First-principles data

HSE06 hybrid DFT gives a neutral native S interstitial (S(i)) in kaliochalcite (KH3Cu2S2O10) (pure-element reservoirs, 36-atom supercell) a formation energy of 3.5 eV.

GGA-PBEsol gives the (001) surface of InAlPSb (P21/m) (9.7 Å film) (remark: doubtful) a workfunction of 4.3 eV.